DFT results

Within r²SCAN, the (11-22) facet of Zr3O (P6_322, hexagonal) is found to have a surface energy per unit area of 1.97 J/m^2.
TiSnSi (C2/c, monoclinic) was studied in Eliashberg theory (on r2SCAN's linear response, with PBEsol's spin-orbit correction), where its r2SCAN λ⟨ω²⟩ with spin-orbit correction where applied equals 179 meV² and its logarithmic moment ω_log of the Eliashberg spectral function at the r2SCAN level, after any spin-orbit correction equals 14.7 meV.
Hf4TiN5 (R-3m, rhombohedral) was studied in r²SCAN, where its net magnetization equals 0.00 Bohr magnetons per atom.
hexagonal perovskite Ba5Ta4O15 was studied in HSE06, where its optical dielectric constant equals 4.17, its lowest optical phonon frequency at Γ equals 62 cm⁻¹ and its top of the phonon spectrum at Γ with the LO–TO correction applied equals 882 cm⁻¹.
Pd4Cu3Al2 (P-3m1) was studied in r²SCAN, where its net transport spin polarization along the majority-spin direction equals 0.00 %, its smallest principal value of the plasma frequency tensor equals 3.94 eV, its largest principal value of the plasma frequency tensor equals 6.77 eV, its ρ_0λ equals 13.9 10⁻¹⁶ Ω m², its ρλ along the best axis equals 10.9 10⁻¹⁶ Ω m² and its resistivity × electron MFP, worst axis equals 30.2 10⁻¹⁶ Ω m².
Fe5Co6Ge (Immm) was studied in r²SCAN, where its smallest principal value of the plasma frequency tensor equals 4.58 eV, its largest principal value of the plasma frequency tensor equals 5.49 eV, its plasma frequency ω_p along a equals 5.21 eV, its plasma frequency for light polarized along b equals 5.49 eV, its c-axis plasma energy ħω_p equals 4.58 eV and its rms Fermi velocity equals 6.64 10⁵ m/s.
Within revTPSS, L11 NiCu is found to have a density of 9.49 g/cm^3 and a DOS at E_F of 0.76 per eV per atom.
Ti3SnO (Cmcm, orthorhombic) was studied in r2SCAN+rVV10, where its density equals 6.29 g/cm^3, its energy above the lowest-energy combination of other phases equals 57 meV per atom, its cohesive energy (E_coh) equals 5.55 eV/atom and its DOS at E_F equals 0.68 per eV per atom.
Mg2CdZn2Te5 (I-4m2) was studied in r2SCAN+rVV10, where its total (electronic + ionic) dielectric constant equals 9.1.
NdAgO2 (R-3m) was studied in r²SCAN, where its density equals 6.37 g/cm^3 and its energy above the lowest-energy combination of other phases equals 22 meV per atom.
Within r2SCAN with the gap of HSE06, with independent particles, thortveitite-type Sc2Ge2O7 (C2/m) is found to have a maximum principal long-wavelength index of refraction of 1.84 and a single-oscillator energy E_0 of 10.6 eV.
Mg2HgS3 (Cmc2_1, orthorhombic) was studied in r2SCAN+rVV10, where its density equals 4.08 g/cm^3, its energy above the lowest-energy combination of other phases equals 53 meV per atom and its cohesive energy (E_coh) equals 3.43 eV/atom.
Nb2BN (Cmcm, orthorhombic) was studied in r²SCAN, where its formation enthalpy equals -1.06 eV/atom.
Hf2AgN (P6_3/mmc, hexagonal) was studied in HSE06, where its formation enthalpy equals -0.88 eV/atom.
Na2CuO2 (Cmc2_1, orthorhombic) was studied in r²SCAN, where its largest local moment equals 0.60 μB, its saturation magnetization equals 0.00 T and its lowest energy among non-FM spin configurations, referenced to FM equals -12 meV per magnetic atom.
Within r²SCAN, Fe2Pt3Al (Cmmm) is found to have a cell volume per atom of 14.0 A^3/atom.
Within derived from AMSET without the carriers' screening of phonons (r2SCAN's bands fitted to HSE06's, with spin-orbit coupling), and from the phonons' Boltzmann equation (r2SCAN), In4Sb2S9 (P-3c1, trigonal) is found to have a maximum n-type thermoelectric figure of merit at 300 K using the computed κ_L of 0.237.
Within full matrix elements in PBEsol, on HSE06's bands, β-GaS (P6_3/mmc, hexagonal) is found to have a hole mobility calculated with full matrix elements of 60 cm² V⁻¹ s⁻¹.
Ca3AsP2 (P-62m) was studied in r2SCAN+rVV10, where its compression modulus equals 56 GPa.
Within r²SCAN, RbCuZrTe3 (Cmcm) (remark: without spin-orbit coupling) is found to have a calculated band gap of 0.00 eV.
Within r2SCAN+U with the gap of HSE06, with independent particles, monoclinic Gd2MoO6 is found to have a k (film, λ = 193 nm) of 0.76 and a film refractive index at 193 nm of 2.33.
The (210) surface of SrPdIn (Pnma) was studied in r²SCAN, where its surface energy per unit area equals 0.73 J/m^2.
The (01-14) facet of Ca3Au2Bi (P-3m1, trigonal) was studied in r2SCAN+rVV10, where its work function φ equals 3.17 eV.
Within HSE06, BiAl(BO3)2 (R-3, rhombohedral) (carriers: electrons) is found to have a minimum vertical CB to CB+1 spacing near the CBM (non-SOC HSE06, up to 5 eV) of 0.16 eV.
Within r2SCAN+rVV10, Li3Zn (I4/mmm, tetragonal) is found to have a compression modulus of 25 GPa.
NaLaSe4 (P4/nbm, tetragonal) was studied in AMSET without the carriers' screening of phonons (r2SCAN's bands fitted to HSE06's, with spin-orbit coupling), where its Seebeck coefficient calculated with AMSET at 600 K and an electron concentration of 10¹⁹ cm⁻³ equals -526 μV/K and its intrinsic electron–polar-phonon scattering rate at 600 K equals 225.5 per ps.
Within r²SCAN, Cs2S2O6 (P6_3mc, hexagonal) is found to have a compression modulus of 15 GPa. Measurements on Cs2S2O6 (hexagonal) find a bulk modulus of 14.97 GPa (293 K, adiabatic, Hill average of single-crystal constants, optical).
Bi4SnTe7 (P-3m1, trigonal) was studied in r2SCAN+rVV10, where its lattice contribution to the thermal conductivity along a at 300 K (Boltzmann transport, r2SCAN functional) equals 1.66 W m⁻¹ K⁻¹, its r2SCAN lattice thermal conductivity κ_L in the b direction at 300 K from the phonon Boltzmann equation equals 1.66 W m⁻¹ K⁻¹, its lattice thermal conductivity along the c axis at 300 K (BTE, r2SCAN) equals 0.57 W m⁻¹ K⁻¹, its Λ_50 at 300 K (phonon BTE, r2SCAN) equals 22.2 nm, its r2SCAN-BTE orientationally averaged lattice thermal conductivity at 300 K in the isotopically pure limit equals 1.30 W m⁻¹ K⁻¹ and its Γ_4ph/Γ_total of heat-carrying phonons at 300 K (r2SCAN, BTE) equals 8.3 %.
TaSbO4 (P-1, triclinic) was studied in r²SCAN, where its net magnetization equals 0.00 Bohr magnetons per atom.
orthorhombic SiAs2 was studied in r2SCAN+rVV10, where its density equals 4.23 g/cm^3, its energy above the lowest-energy combination of other phases equals -29 meV per atom and its cohesive energy (E_coh) equals 3.75 eV/atom. In experiments on SiAs2 (Pbam), the density is 4.3 g/cm³.
CuPdSbS3 (P2_12_12_1, orthorhombic) was studied in r²SCAN, where its formation enthalpy equals -0.41 eV/atom.
Ca6N3I2Cl (P-3m1, trigonal) was studied in r²SCAN, where its calculated band gap equals 2.70 eV.